| formula | symmetry | system | method | remark | result |
|---|---|---|---|---|---|
| Co adatom on Ti(0001) | - | - | r²SCAN+rVV10 | this method missed its lab check on barriers; functionals disagree on its spin | hopping diffusion barrier in the easiest direction 0.126 eV |
| reaction GeH₃(NCO)⁺(g) → GeH₂(NCO)(g) + H⁺(g) | - | - | ωB97M-V//ωB97X-D3(BJ) | not checked against measurements | dissociation energy at 0 K 6.57 eV |
| diamond cubic Si | Fd-3m | Cl on Si's site, net spin 1 μB at charge +2 and 0 μB at charge +1 | DD-r²SCAN | the spin is unsure; may be a broken-symmetry spin state; such barriers missed their lab check, and real ones can be far lower | classical capture barrier from the configuration-coordinate curves (hole capture at charge +1) 0.00 eV; Marcus capture barrier (hole capture at charge +1) 0.00 eV |
| Ga₂O₃ with an amorphous structure | - | O atom (neighbours Ga at 1.86 Å (which has 5 O), Ga at 1.90 Å (5 O), Ga at 1.91 Å (4 O)), defect-free, melt-quenched sample 1 | HSE06 ΔSCF on r²SCAN geometries | not checked against measurements; a learned potential made the glass | core-level O 1s binding-energy shift (relative to its element's mean in the defect-free film) -0.10 eV |
| amorphous SiO₂ surface bearing 4.1 OH groups per nm² | - | dimethylbis(methylcyclopentadienyl)hafnium adsorbed on a full inhibitor layer of (dimethylamino)trimethylsilane (bound by SiMe3(NMe2) + H* → SiC3H9* + C2H7N; 2.8 per nm²), supercell area 1.45 nm², p_gas = 10 Pa | transition-state theory on rev-vdW-DF2//r²SCAN+rVV10 | not checked against measurements; one patch of a glass that a learned potential made; the slab has a lower form; with estimated vibrations | log10 of the equilibrium fractional coverage by the intact molecule, ignoring reactions (250 °C) -9.7 |
| acac* → CH₃C(O)CC(CH₃)O* + H* step on the Al/Ni-terminated (110) facet of NiAl | - | acac: acetylacetonate | r²SCAN+rVV10//rev-vdW-DF2 | not checked against measurements | reaction energy (each species adsorbed separately) -0.19 eV |
| nitrogen-deficient layered hexagonal GaN (no buckling allowed) with Zn at a cation fraction of 12.5% compensated by vacancies at 4.17% of the nitrogen positions | - | relaxed lattice parameters and positions (zero stress), one Ga₄₂Zn₆N₄₆ SQS, no configurational averaging | DFT-PBEsol | the same calculation in HSE06 missed its lab check | calculated band gap (counting any defect levels) 0.3 eV |
| reaction Ru(dmbd)(CO)3* → Ru(CH3C(CH)C(CH2)CH3)(CO)3* + H* on Ru(0001) precovered with 7.5 H per nm² | - | 1.59 nm² cell, dmbd: 2,3-dimethylbutadiene | rev-vdW-DF2 | this method missed its lab check on clean surfaces' barriers; a ligand is bound by another atom than usual; DFT didn't follow the whole path | activation barrier from the adsorbed reactant 0.47 eV |
| clean Cu(111) surface | - | C atom (bonded to 3 H and C) of intact adsorbed BuOH, surface coverage 1.14 nm⁻² | r²SCAN ΔSCF on r²SCAN+rVV10 geometries | its lab check passed, but had no case like this; the hole is probably overscreened in this small cell | core-level C 1s binding energy (from the Fermi level, calibrated to one measured line) 284.65 eV |
| reaction SiHN(C(CH3)(NCH3))(CH3)* → Me-amd* + SiH* on Sc/Si-terminated ScSi(010) (axes c < a < b) | - | Me-amd: N,N'-dimethylacetamidinate | optB88-vdW//rev-vdW-DF2 | the same calculation in rev-vdW-DF2 missed its lab check; the program warned about an electronic state | activation barrier from the adsorbed reactant 0.03 eV |
| a-In-Ga-O (cation ratio In:Ga = 3:1) | - | In atom (bonded to 5 O and 1 H; to 5 O without the defect; 2.01 Å from the defect) at an O vacancy holding one H (charge -1; as H on metal; the missing O was bonded to 3 In and 1 Ga; nearest metals In at 2.0 Å, Ga at 2.1 Å, In at 2.5 Å, In at 3.3 Å and In at 3.6 Å) | LAK on r²SCAN geometries | such values missed their lab check, which had only other elements; a learned potential made the glass; it may ionize in a larger cell; metals trap two of the electrons, and in HSE06 such forms are almost never as stable as charge +1; includes a lasting rearrangement of the glass | quadrupole coupling C_Q of ¹¹⁵In -209 MHz |
| hydroxylated (-111) surface of monoclinic ZrO₂, with 4.5 bridging OH groups per nm² | - | reaction MoCl5 → MoCl4* + Cl* at a full inhibitor layer of trimethoxy(propyl)silane (bound by Si(nPr)(OMe)3 + H* → SiC5H13O2* + CH4O; 2.3 per nm²), 1.33 nm² surface unit cell | rev-vdW-DF2//r²SCAN+rVV10 | not checked against measurements; a higher saddle may lie on the way; from a constrained structure, not a true saddle | transition-state energy (relative to the separated reactants) 2.53 eV; activation barrier (from the adsorbed state) 2.93 eV; shift of the transition-state energy by the inhibitor (inhibited less uninhibited surface, each at its best site) 5.01 eV |
| lithium interstitial in amorphous GeO₂ | - | q = +1, mean over supercells | DFT-r2SCAN | not checked against measurements; a learned potential made the glass | barrier to migrate 10 Å from its lowest site 0.74 eV |
| the gas-phase reaction Hf(N(CH3)2)3Cp + C6H5OH → Hf(OC6H5)(N(CH3)2)2Cp + HN(CH3)2 | - | second reactant: a molecular model of a phenolic hydroxyl; surface modeled: an oxidised carbon mask, or a resist | r²SCAN-D4//ωB97X-D3(BJ) | not checked against measurements | reaction enthalpy at 298 K -84.4 kJ/mol |
| process RuO₂H(g) + e⁻ → RuO₂(g) + H⁺(g) + 2e⁻ | - | - | PBE0-D3(BJ)//ωB97X-D3(BJ) | not checked against measurements | thermochemical threshold energy at 0 K 16.25 eV |
| gas-phase reaction GeH3(NEtMe) → GeH4 + MeN=CHMe | - | - | PBE0-D3(BJ) | not checked against measurements | reaction enthalpy at 298 K 72.5 kJ/mol; reaction entropy at 298 K and 1 bar 140 J/(mol K) |
| gaseous BOCl2⁺ | - | rearranged, cation of: dichlorooxoboron | ωB97M-V//ωB97X-D3(BJ) | - | ground-state spin multiplicity 1 |
| low-density a-InGaZnO₄ (5.53 g/cm³) with interstitial H | - | N = 168 atoms, sample 2, EF − E_CBM = 0, with respect to ½H₂ | DD-PBE0 | a learned potential made the glass; the activation energy is too high, to judge by measurements; the highest saddle's energy is only estimated | lowest formation energy plus long-range migration barrier (charge +1) 0.86 eV |
| Mg and Zr co-doped wurtzite Al₀.₇₅Sc₀.₂₅N (4.17% and 4.17% of cation sites, respectively) | - | relaxed lattice parameters and positions (zero stress), one Al₃₂Sc₁₂Zr₂Mg₂N₄₈ SQS, no configurational averaging | r²SCAN+rVV10 | not checked against measurements | lattice constant a 3.256 Å; lattice constant c 5.006 Å |
| tetragonal ZrO₂:Te (P42/nmc, Te at 6.25% of cations) | - | relaxed lattice parameters and positions (zero stress), one Zr₃₀Te₂O₆₄ SQS, no configurational averaging | HSE06 on r²SCAN+rVV10 geometries | the same calculation in r2SCAN+rVV10 missed its lab check | energy relative to the polar Pca21 phase 49.9 meV per formula unit |
| AlN(0001) with 0.75 ML NH₂ and 0.25 ML NH₃ together capping every top Al atom | - | surface N atom (bonded to H and Al, and to C of the adsorbate; accepting 2 H bonds from N, donating an H bond to N; level with the adsorbate-free surface's top heavy atom) beside reacted CF2 (turned into CHF2 (with H from the slab, on N)), surface coverage 1.00 nm⁻² | HSE06 ΔSCF on r²SCAN+rVV10 geometries | its lab check passed, but had no case like this; the slab has an unscreened polarization field; the slab's own field lowers the top's lines by roughly 0.55 eV against the substrate's; other products may be lower | core-level N 1s binding energy (from the vacuum level of the adsorbate-free surface, calibrated to one measured line) 402.12 eV; core-level N 1s binding-energy shift (relative to the substrate's own line) 1.36 eV |
| Ta(CH₃)Cl(a) → TaCl(a) + CH₃(a) at the Al-terminated Al₃Ta(110) surface | - | - | RPBE//rev-vdW-DF2 | this method puts whole depositions too far uphill | reaction energy (each species adsorbed separately) 0.17 eV |
| YPt2 | Fd-3m | r2SCAN structure | DFT-PBEsol | - | product ρλ of resistivity and mean free path (constant mean free path) 16.9 ×10⁻¹⁶ Ω m² |
| Ge(111) with one Cl on each top Ge atom | - | etch step (*Ge)3GeCl + H(g) → (*Ge)2GeHCl + *Ge• (H• breaking the Ge-Ge back bond), surface unit cell of 1.25 nm² | transition-state theory on RPBE//r²SCAN+rVV10 | r2SCAN+rVV10 missed its lab check on barriers; semilocal DFT tends to lower or remove radicals' barriers; the saddle may be that of another motion | log10 of the rate of crossing the barrier in s⁻¹ (from the gas at 1 Torr, per free site, 25 °C) -1.5; log10 of the rate of crossing the barrier in s⁻¹ (from the gas at 1 Torr, per free site, 250 °C) 1.3; log10 of the rate of crossing the barrier in s⁻¹ (from the gas at 1 Torr, per free site, 600 °C) 2.9 |
| gaseous HfI3 | - | name: hafnium triiodide | B2GP-PLYP-D3(BJ)//ωB97X-D3(BJ) | not checked against measurements; a ground state's spin is unsure | adiabatic electron affinity 1.32 eV |
| ZrO₂:Sn (Pca2₁, Sn on 18.8% of cation sites) | - | mechanically free, single Zr₂₆Sn₆O₆₄ SQS, monodomain, long axis as 1, polarization as 3, sign of P taken from the fluorite reference | r²SCAN+rVV10 | not checked against measurements | piezoelectric constant d33,f of a clamped film (along c) -8.47 pm/V |
| the gas-phase dissociative electron attachment e⁻ + Hf(NMe2)2(NEtMe) → Hf(NMe2)(NEtMe)⁻ + NMe2 | - | - | r²SCAN-D4//ωB97X-D3(BJ) | not checked against measurements | thermochemical threshold energy at 0 K 3.70 eV |
| clean W(110) surface | - | reaction HfCp(NMe2)3 → C11H22HfN3* + H* (by C-H scission; HfCp(NMe2)3 = (cyclopentadienyl)tris(dimethylamido)hafnium) at a full inhibitor layer of CF3COOH (bound by CF3COOH → C2OF3* + O* + ½ H2; 3.4 per nm²), less one molecule per cell,, supercell area 1.48 nm², p_gas = 10 Pa | transition-state theory on r²SCAN+rVV10 | not checked against measurements; a product has no bond to the surface, and might desorb; assumes that the H is carried off; with estimated vibrations | log10 of the net rate per site in s⁻¹, ignoring competing reactions (150 °C) 4.1; log10 of the net rate per site in s⁻¹, ignoring competing reactions (250 °C) 4.1; log10 of the net rate per site in s⁻¹, ignoring competing reactions (350 °C) 4.0 |
| TiCp(NH)Cl2 adsorbed on N/Ti-terminated TiN(100) | - | - | optB88-vdW//rev-vdW-DF2 | the same calculation in rev-vdW-DF2 missed its lab check; some starts fell apart, so it may be short-lived | formation energy (against Ti(s), CH4(g), HCl(g), NH3(g) and H2(g)) -0.51 eV |
| Si–Cl bond cleavage in SiCl₂(OH)-Cl by F⁻ in aqueous solution | - | 3 additional explicit waters, etchant concentration 1 mol/L, associative mechanism, alternative to the lowest-energy path located | ωB97M-V/SMD//B3LYP-D4 | this method missed its lab check | Gibbs energy barrier at 25 °C (largest rise from the reactants or any minimum reached first) 45.2 kJ/mol |
| a regular Si-Si bond with added S near the interface of SiO2 on Si(001) (model 2) | - | 1.9 Å into the Si from interface 1 | HISS | one site in one model; shallow levels aren't counted; the passivant doesn't stay bonded at the defect; the defect moves or rebonds away from this site | stable charge across the gap of Si 0.00 e |
| parallel bilayer of SnS2 on GaS in AbbA AbC stacking | - | sites labeled bottom to top, uppercase for anions and lowercase for cations, strained to the same lattice parameter | optB86b-vdW | not checked against measurements | electrostatic potential step (vacuum above minus below) -37.8 mV |